{"compound": "rhombohedral TlLi2NaBr6", "space_group": "R3, no. 146", "method": "r2SCAN + SOC", "valence spin splitting [meV]": 46, "conduction spin splitting [meV]": 0.00, "conduction spin splitting coefficient α [eV Å]": 0.09}
{"compound": "monoclinic MnCuBi2O6", "space_group": "C2/m, no. 12", "method": "r2SCAN+U", "mean Bader basin volume (Bi) [Å³]": 17.0, "mean Bader basin volume (Cu) [Å³]": 10.1, "mean Bader basin volume (Mn) [Å³]": 6.7, "mean Bader basin volume (O) [Å³]": 11.8}
{"compound": "Ti3Mn2Al", "space_group": "P4/mmm", "method": "DFT (r2SCAN)", "absorption of a small sphere in water (400 to 700 nm) [μm²/μm³]": 7.7, "absorption of a small sphere in water (700 to 1350 nm) [μm²/μm³]": 2.8}
{"compound": "RbMgTiBr6", "space_group": "C2/c", "method": "r2SCAN+U+rVV10", "quadrupole coupling size (Mg) [MHz]": 0.516, "highest NQR line (Mg) [MHz]": 0.141, "field gradient Vzz (Ti) [×10²¹ V/m²]": 8.77, "field gradient's asymmetry (Ti)": 0.31, "quadrupole coupling size (Ti) [MHz]": 52.4, "highest NQR line (Ti) [MHz]": 11.1}
{"compound": "inverse Heusler RuFe2Si", "method": "r2SCAN + SOC", "orbital moments (spins along a, Ru) [μB]": 0.002}
{"compound": "tetragonal PuCe2O4Te", "space_group": "P4/mmm, no. 123", "method": "r2SCAN+U", "reflectance (450 nm) [%]": 22, "reflectance (550 nm) [%]": 24, "reflectance (633 nm) [%]": 23, "reflectance (650 nm) [%]": 22}
{"compound": "tetragonal ZnIrZr4", "space_group": "I422, no. 97", "method": "DFT (r2SCAN)", "states at the Fermi level per eV per atom of its element (Zr 4d)": 1.08, "states at the Fermi level per eV per atom of its element (Ir 5d)": 0.32, "states at the Fermi level per eV per atom of its element (Zn 3d)": 0.025}
{"compound": "orthorhombic LaCa3P2N", "space_group": "Immm, no. 71", "method": "DFT (r2SCAN)", "gap slope with pressure [meV/GPa]": -43.4, "computed gap slope with log volume [eV]": 2.88, "computed least direct gap slope with log volume [eV]": 3.17, "hydrostatic bulk modulus [GPa]": 66.3}